DFT results

optB88-vdW//rev-vdW-DF2 gives CH2CNCH adsorbed on Co/Si-terminated CoSi2(110) (remark: the same calculation in rev-vdW-DF2 missed its lab check) a formation energy (against CH4(g), NH3(g) and H2(g)) of 3.74 eV.